First-principles data

InGaZnO$_{4}$ in a low-density amorphous state at 5.53 g/cm³, O atom (bonded to 1 In and 2 Ga; 3.67 Å from the defect) at interstitial H (charge -1; as a hydroxyl; nearest metals Ga at 2.4 Å, Ga at 2.5 Å, Zn at 2.5 Å, Zn at 2.7 Å and In at 2.9 Å) / HSE06 on r²SCAN geometries (remark: such values missed their lab check; a learned potential made the glass; metals trap two of the electrons, and in HSE06 such forms are almost never as stable as charge +1; includes a lasting rearrangement of the glass) / ¹⁷O NMR quadrupolar coupling parameter C_Q 5.75 MHz
dissociation of adsorbed CHNH$_{2}$ into adsorbed NH$_{2}$ and CH on the Si-terminated TaSi$_{2}$(10-12) surface / rev-vdW-DF2 (remark: this method missed its lab check; the surface itself rearranges) / activation barrier relative to the adsorbed reactant 0.93 eV
bare NiAl(110), surface Al atom (bonded to 6 Ni and 4 Al, and to N of the adsorbate; level with the adsorbate-free surface's top heavy atom) beside intact adsorbed Co(CO)3(NO), coverage 1.08 per nm² / PBEsol ΔSCF on r²SCAN+rVV10 geometries (remark: its lab check passed, but had no case like this) / Al 2p3/2 BE shift from the substrate signal 0.00 eV
isolated neutral Cu–Cu atom pair, lowest electronic state found, relative to the separate atoms / scalar-relativistic ωB97M-V (remark: not checked against measurements) / interaction potential at an internuclear distance of 0.6 Å 687.7 eV / interaction potential at an internuclear distance of 0.7 Å 408.1 eV / interaction potential at an internuclear distance of 0.8 Å 245.0 eV / interaction potential at an internuclear distance of 0.9 Å 146.4 eV / interaction potential at an internuclear distance of 1 Å 88.92 eV / interaction potential at an internuclear distance of 1.1 Å 54.81 eV
diamond cubic silicon, interstitial Mo atom, in the growth that favours it most, with chemical potentials relative to the elements of -1.41 eV for Mo / r²SCAN with HSE06 band edges (remark: a lower state may be missing; the defect may not keep this charge in a larger cell; an unsure finite-size correction; not checked against measurements) / formation energy at the VBM for charge state +3 4.20 eV
interstitial H in amorphous In-Ga-Zn oxide (In:Ga:Zn = 4:1:1), charge +1, as a hydroxyl whose O is bonded to In at 2.17 Å, In at 2.24 Å, In at 2.33 Å, with the next O 2.25 Å from H / r2SCAN (remark: a learned potential made the glass; this method's wavenumbers just missed their lab check) / ω(O-H), harmonic stretch 3544 cm⁻¹ / R_O-H 0.977 angstrom / net atomic charge of H from Bader analysis 0.60 e
single indium solute atom on a substitutional site 0.7 Å below the (10-10) surface of ruthenium, In relaxes off the site / rev-vdW-DF2 / signed vertical distance of In above the clean slab's top atoms 0.61 angstrom / In displacement from the ideal lattice site 1.30 angstrom / distance between In and the closest Ru atom 2.70 angstrom / QTAIM charge of In 0.37 e / Δr$_{max}$ (host atoms) 0.10 angstrom
amorphous Ga-Zn oxide (Ga:Zn = 5:1), 60 Ga atoms, defect-free, quenched sample 2 / HSE06 on r²SCAN geometries (remark: such values missed their lab check; a learned potential made the glass) / absolute gallium-71 quadrupolar coupling C_Q averaged over all gallium atoms 17.4 MHz / average absolute nuclear quadrupole coupling constant (C_Q) of ⁷¹Ga for the 39 sites with 4-fold oxygen coordination 18.3 MHz / average absolute nuclear quadrupole coupling constant (C_Q) of ⁷¹Ga for the 21 sites with 5-fold oxygen coordination 15.8 MHz
elementary step *Co(tmeda)Cl$_{2}$ + *AlH$_{3}$ → *Co(tmeda)Cl + *AlH$_{3}$Cl on CoAl(110) (Al/Co-terminated), tmeda: tetramethylethylenediamine / RPBE//rev-vdW-DF2 (remark: may include the slab's own magnetism; only an estimate, as no saddle converged; further bonds break past the saddle) / E$_{act}$ vs. separately adsorbed reactants 0.22 eV
CoSi$_{2}$ (cobalt disilicide) in Fm-3m, cubic, substrate-free layer, 0.75 nm thick, parallel to the (110) plane, 4 atomic layers, with 5 F atoms/nm² adsorbed in an ordered layer on the top face, 300 K, current along [1-10], by projection on atomic spheres / r2SCAN / proportion of the total ballistic conductance G$_{bal}$ in the fluorine adlayer 1.0 % / G$_{layer}$/G$_{total}$ (ballistic, layer 1 from the top, Co/Si) 27.1 % / G$_{layer}$/G$_{total}$ (ballistic, layer 2 from the top, Co/Si) 19.5 % / G$_{layer}$/G$_{total}$ (ballistic, layer 3 from the top, Co/Si) 19.6 % / G$_{layer}$/G$_{total}$ (ballistic, layer 4 from the top, Co/Si) 32.8 %
polar orthorhombic Hf$_{0.5}$Zr$_{0.5}$O$_{2}$ (space group 29) with cation-site Mg at 3.12% and compensating O vacancies on 1.56% of the O sublattice, clamped to the polar phase's (111) plane at +1% biaxial strain, in its own lowest orientation, one quasi-random Zr16Hf15MgO63 cell / r²SCAN+rVV10 (remark: not checked against measurements) / pseudocubic short-axis length 5.064 angstrom / pseudocubic lattice parameter b$_{pc}$, with a$_{pc}$ ≤ b$_{pc}$ ≤ c$_{pc}$ 5.087 angstrom / longest pseudocubic axis 5.266 angstrom
(0001) slab in vacuum with 10 cation layers cleaved from bulk wurtzite ZnO (space group P6_3mc), bare / r²SCAN+rVV10 (remark: not checked against measurements; the relaxation didn't fully converge; includes the effect of the field from its faces' net charge) / excess stress per surface in the direction of the 3.23 Å cell edge (positive values tensile) -3.63 N/m / surface excess stress per side of the slab, at right angles to the 3.23 Å cell axis (negative if compressive) -3.74 N/m / magnitude of the excess shear force per unit length per face along the 3.23 Å cell edge 0.09 N/m
diamond (carbon), substitutional Y impurity / HSE06 (remark: a charge may not be stable; not converged with the cell's size; the host's gap may be too narrow; not checked against measurements) / (2+/+) double donor level above the valence band 0.10 eV / (2+/+) double donor level below the conduction band 5.20 eV
substitutional Cl at the O site in a-InGaZnO with In:Ga:Zn = 1:1:2, mean over sites / HSE06 (remark: a learned potential made the glass; not checked against measurements; some of its traps are shallow in r2SCAN, and may ionise in a larger cell) / (+/−) transition level below the conduction band -0.80 eV
amorphous In-Ga-Zn oxide (In:Ga:Zn = 5:1:6), O atom (bonded to 2 In and 2 Zn; to 2 In and 1 Zn without the defect; 3.50 Å from the defect) at an O vacancy holding one H (charge +1; as H on metal; the missing O was bonded to 2 In and 2 Zn; nearest metals Zn at 2.0 Å, In at 2.2 Å, Zn at 2.2 Å, In at 2.3 Å and Ga at 3.7 Å) / r2SCAN (remark: such values missed their lab check; a learned potential made the glass) / ¹⁷O NMR quadrupolar coupling parameter C_Q -3.42 MHz / quadrupole asymmetry parameter η 0.75
monoclinic P21/c ZrO$_{2}$ with 6.25% cation-site Gd doping and 1.56% of O sites vacant for charge compensation, clamped to the polar phase's (001) plane at +3% biaxial strain, in its own lowest orientation, one quasi-random Zr30Gd2O63 cell / r²SCAN+rVV10 / average Born effective charge of Gd 3.97 e / average Born effective charge of Zr 5.26 e / average Born effective charge of O -2.63 e